Computed values

Task: estimate the PBEsol ΔSCF on HSE06 geometries result for an Al atom (bonded to 5 O at 1.77 to 1.99 Å; 2.1 Å from the defect's centre; 1.9 Å into the amorphous Al2O3 from the interface at the Ga face (0001) of Al0.25Ga0.75N) at an O vacancy (charge +2; 0.8 Å into the amorphous Al2O3 from the interface at the Ga face (0001) of Al0.25Ga0.75N) in a stack of Al2O3 on Al0.25Ga0.75N(0001) (remark: atoms' shifts narrowly missed their lab check; one small model of the interface; the glass has partly ordered; the frozen core made Al's shifts 12% off in test molecules; includes this model's interface dipole).
Answer: Al 2p binding energy shift referenced to the average in the interior of defect-free Al₀.₂₅Ga₀.₇₅N 1.80 eV, initial-state contribution to the Al 2p core-level shift relative to the mean line position inside defect-free Al₀.₂₅Ga₀.₇₅N 1.21 eV and Al 2p final-state shift vs. the average peak position in the interior of the pristine Al₀.₂₅Ga₀.₇₅N 0.59 eV

Task: estimate the PBEsol ΔSCF on r2SCAN geometries result for an aluminum–oxygen divacancy (VAl–VO) in alpha-Al₂O₃ in #167 (charge -1, atom: Al with 5 O at 1.74 to 2.04 Å, 2.1 Å from the defect) (remark: such values missed their lab check, which had only other elements).
Answer: Al 2p core-level binding energy shift from the defect-free crystal -0.14 eV

Q: What does HSE06 ΔSCF give for an Al atom (bonded to 4 O at 1.81 to 2.27 Å, 2 C at 2.12 to 2.33 Å and 1 Si at 2.49 Å; 2.3 Å from the defect's centre; 0.8 Å into the amorphous Al2O3 from the interface at the C face (000-1) of 4H-SiC) at a C dangling bond (backed by three Si) (charge -1; 0.9 Å into the 4H-SiC from the interface at the C face (000-1) of 4H-SiC) in a stack of Al₂O₃ film on (0001)-oriented 4H-SiC (remark: atoms' shifts narrowly missed their lab check; one small model of the interface; the frozen core made Al's shifts 12% off in test molecules)?
A: The EB(Al 2p, with defect) − EB(Al 2p, same atom without defect) is -0.85 eV.

Q: What does PBEsol ΔSCF on r2SCAN geometries give for a complex of an oxygen dopant on a nitrogen site and the hydrogen interstitial (O_N–Hᵢ) in AlN (charge 0, atom: Al with 1 H at 1.69 Å, 3 N at 1.89 to 1.94 Å and 1 O at 2.02 Å, 1.7 Å from the defect) (remark: such values missed their lab check, which had only other elements)?
A: The Al 2p core-level binding energy shift from the defect-free crystal is 0.37 eV.

Task: estimate the PBEsol ΔSCF on HSE06 geometries result for an Al atom (bonded to 3 O at 1.79 to 1.88 Å and 1 Al at 2.60 Å; 1.5 Å from the defect's centre; 4.3 Å into the amorphous Al2O3 from the interface) at an O vacancy (charge -2; 4.4 Å into the amorphous Al2O3 from the interface) in a stack of amorphous SiO₂ capped with amorphous Al₂O₃ (remark: atoms' shifts narrowly missed their lab check; one small model of the interface; includes a wider rearrangement of the stack; the frozen core made Al's shifts 12% off in test molecules).
Answer: EB − ⟨EB⟩ for Al 2p (average taken inside the amorphous Al₂O₃ without the defect) -1.88 eV, ΔE_init(Al 2p) relative to the mean binding energy inside defect-free a-Al₂O₃ -1.29 eV and ΔBE(Al 2p), final-state component, w.r.t. avg. BE inside defect-free a-Al₂O₃ -0.59 eV

Q: What does r2SCAN ΔSCF on HSE06 geometries give for an Al atom (bonded to 4 O at 1.75 to 1.84 Å; 2.3 Å from the defect's centre; 0.7 Å into the amorphous Al2O3 from the interface) at an O vacancy (charge 0; 0.4 Å into the amorphous Al2O3 from the interface) in a stack of amorphous Al2O3 on amorphous InGaZnO4 (remark: atoms' shifts narrowly missed their lab check; one small model of the interface; includes a wider rearrangement of the stack; the frozen core made Al's shifts 12% off in test molecules)?
A: The EB − ⟨EB⟩ for Al 2p (average taken inside the amorphous Al₂O₃ without the defect) is 0.01 eV.

Q: What does HSE06 ΔSCF give for an Al atom (bonded to 4 O at 1.77 to 1.86 Å; 0.9 Å into the amorphous Al2O3 from the interface) in a stack of amorphous Al₂O₃ capped with amorphous HfO₂ (remark: atoms' shifts narrowly missed their lab check; one small model of the interface; the frozen core made Al's shifts 12% off in test molecules)?
A: The Al 2p CLS vs. mean BE inside a-Al₂O₃ is 0.16 eV.

Task: estimate the PBEsol ΔSCF on HSE06 geometries result for an Al atom (bonded to 4 O at 1.71 to 1.77 Å; 6.1 Å into the amorphous Al2O3 from the interface) in a stack of overlayer of Al₂O₃ on (001)-oriented In₀.₅Ga₀.₅As terminated by cations (remark: atoms' shifts narrowly missed their lab check; one small model of the interface; the alloy is an ordered stand-in; the frozen core made Al's shifts 12% off in test molecules).
Answer: Al 2p CLS vs. mean BE inside a-Al₂O₃ -0.48 eV, initial-state component of the aluminum 2p chemical shift from the mean peak position inside the amorphous Al₂O₃ -0.54 eV and screening contribution to the Al 2p binding energy shift relative to the average in the amorphous Al₂O₃ interior 0.06 eV

Task: estimate the PBEsol ΔSCF on r2SCAN geometries result for a complex of an aluminum dopant on a zinc site and a lithium dopant on a zinc site (AlZn–LiZn) in InGaZnO₄ in #10 (Ga and Zn ordered in rows, charge 0, atom: Al with 5 O at 1.80 to 2.08 Å, part of the defect) (remark: such values missed their lab check, which had only other elements).
Answer: ΔEB(Al 2p) relative to Al_Ga (q = 0) 0.20 eV

Q: What does PBEsol ΔSCF on r2SCAN geometries give for Al on Ga's site next to interstitial H in wurtzite GaN in P63mc (charge -1, atom: Al with 1 H at 1.76 Å and 4 N at 1.92 to 1.99 Å, part of the defect) (remark: such values missed their lab check, which had only other elements)?
A: The ΔEB(Al 2p) relative to Al_Ga (q = 0) is -0.64 eV.

Q: What does HSE06 ΔSCF give for an Al atom (bonded to 3 N at 1.88 to 1.89 Å; 1.9 Å from the defect's centre; 1.0 Å into the Al0.25Ga0.75N from the interface at the N face (000-1) of GaN) at an N vacancy (charge 0; spin moment 1 μB; 0.9 Å into the GaN from the interface at the N face (000-1) of GaN) in a stack of coherent epitaxial film of Al₀.₂₅Ga₀.₇₅N on the (0001) surface of GaN (remark: atoms' shifts narrowly missed their lab check; one small model of the interface; the alloy is an ordered stand-in; the mean of any spin-split line; includes a move of the unpaired electrons, which photoemission may not show; the frozen core made Al's shifts 12% off in test molecules)?
A: The Al 2p binding energy shift referenced to the average in the interior of defect-free Al₀.₂₅Ga₀.₇₅N is 0.02 eV.

Task: estimate the HSE06 ΔSCF result for an Al atom (bonded to 4 O at 1.73 to 1.77 Å; 0.5 Å into the amorphous In3GaZn2O8 from the interface) in a stack of amorphous Al2O3 on amorphous In3GaZn2O8 (remark: atoms' shifts narrowly missed their lab check; one small model of the interface; the frozen core made Al's shifts 12% off in test molecules; includes this model's interface dipole).
Answer: Al 2p CLS vs. mean BE inside a-Al₂O₃ -0.94 eV

Q: What does r2SCAN ΔSCF on HSE06 geometries give for an Al atom (bonded to 5 O at 1.79 to 2.07 Å; 2.0 Å from the defect's centre; 1.8 Å into the amorphous Al2O3 from the interface) at an O vacancy with added 2 H (charge +4; 0.1 Å into the amorphous InGaZn4O7 from the interface) in a stack of amorphous InGaZn₄O₇ capped with amorphous Al₂O₃ (remark: atoms' shifts narrowly missed their lab check; one small model of the interface; includes a wider rearrangement of the stack; the passivant doesn't stay bonded at the defect; the frozen core made Al's shifts 12% off in test molecules)?
A: The EB − ⟨EB⟩ for Al 2p (average taken inside the amorphous Al₂O₃ without the defect) is 1.90 eV.

Task: estimate the HSE06 ΔSCF on r2SCAN geometries result for a germanium dopant on an aluminum site (GeAl) in rhombohedral LaAlO₃ in #167 (charge +1, atom: Al with 6 O at 1.89 to 1.94 Å, 3.8 Å from the defect) (remark: such values missed their lab check, which had only other elements).
Answer: Al 2p core-level binding energy shift from the defect-free crystal 0.19 eV

Task: estimate the r2SCAN ΔSCF result for an Al atom (bonded to 5 O at 1.84 to 1.94 Å and 1 N at 2.11 Å; 2.0 Å into the amorphous Al2O3 from the electrode's outer plane) in a stack of amorphous Al2O3 between TiN(001) electrodes with 5.2 more O per nm² (remark: atoms' shifts narrowly missed their lab check; one small model of the interface; the stack has a lower, rebuilt form; the shift's zero is unsure by a few tenths of an eV; the frozen core made Al's shifts 12% off in test molecules).
Answer: Al 2p XPS chemical shift referenced to the average binding energy of amorphous Al₂O₃ sites 3 to 5.5 Å from the metal -0.01 eV

Task: estimate the PBEsol ΔSCF on r2SCAN geometries result for an Al atom (bonded to 6 O at 1.87 to 2.09 Å; bonded to the added O; 3.3 Å into the amorphous Al2O3 from the electrode's outer plane) at interstitial O (3.5 Å into the amorphous Al2O3 from the electrode's outer plane) in a stack of amorphous Al2O3 between Mo(110) electrodes with 6.2 more O per nm² (remark: atoms' shifts narrowly missed their lab check; one small model of the interface; the stack has a lower, rebuilt form; includes a wider rearrangement of the stack; the shift's zero is unsure by a few tenths of an eV; the frozen core made Al's shifts 12% off in test molecules).
Answer: ΔEB(Al 2p) relative to the mean EB 3 to 5.5 Å from the metal in amorphous Al₂O₃ without the defect -0.20 eV, initial-state binding-energy shift ΔE_init of Al 2p w.r.t. the site average in pristine a-Al₂O₃ at a distance of 3 to 5.5 Å from the metal -0.03 eV and screening part of the Al 2p XPS chemical shift, measured from the mean line position 3–5.5 Å away from the metal in amorphous Al₂O₃ with the defect absent -0.17 eV

Q: What does r2SCAN ΔSCF on HSE06 geometries give for an Al atom (bonded to 1 O at 1.75 Å and 3 N at 1.90 to 1.93 Å; 0.8 Å into the Al0.25Ga0.75N from the interface at the metal face (0001) of Al0.25Ga0.75N) in a stack of Al₀.₂₅Ga₀.₇₅N/SiO₂ heterostructure formed on the polar surfaces of Al₀.₂₅Ga₀.₇₅N (remark: atoms' shifts narrowly missed their lab check; one small model of the interface; the frozen core made Al's shifts 12% off in test molecules)?
A: The EB − ⟨EB⟩ for Al 2p (average taken inside the Al₀.₂₅Ga₀.₇₅N) is 0.01 eV.

Task: estimate the HSE06 ΔSCF on r2SCAN geometries result for an arsenic vacancy (VAs) in AlAs (charge -1, atom: Al with 3 As at 2.48 to 2.68 Å and 1 Al at 2.86 Å, 2.1 Å from the defect) (remark: such values missed their lab check, which had only other elements).
Answer: Al 2p core-level binding energy shift from the defect-free crystal -0.46 eV

Task: estimate the HSE06 ΔSCF on r2SCAN geometries result for a complex of an aluminum dopant on an indium site and a nitrogen dopant on an oxygen site (AlIn–NO) in bixbyite In₂O₃ (charge +1, on the In site with 6 O at 2.13 to 2.23 Å, atom: Al with 1 N at 1.93 Å and 5 O at 1.94 to 2.01 Å, part of the defect) (remark: such values missed their lab check, which had only other elements).
Answer: ΔEB(Al 2p) relative to Al_In (q = 0) 0.27 eV

Q: What does r2SCAN ΔSCF on HSE06 geometries give for an Al atom (bonded to 5 O at 1.75 to 2.18 Å; 0.1 Å into the amorphous InGa3Zn2O8 from the interface) in a stack of amorphous InGa₃Zn₂O₈ capped with amorphous Al₂O₃ (remark: atoms' shifts narrowly missed their lab check; one small model of the interface; the frozen core made Al's shifts 12% off in test molecules; includes this model's interface dipole)?
A: The Al 2p CLS vs. mean BE inside a-Al₂O₃ is -0.46 eV.